Computed values

At the r2SCAN level, trigonal ScIn$_2$Ga$_3$N$_6$ in P3m1 shows a lattice constant a of 3.358 Å and a lattice constant c of 16.30 Å.
According to r2SCAN+D3(BJ)-ATM+SOC, a sheet of rhombohedral CaMgSbI in R-3m (1 layer) has a mean electron mass of 0.27 electron masses.